r2SCAN meta-GGA gives NaLaTe2 (P-3m1) a volume of 35.5 Å³/atom.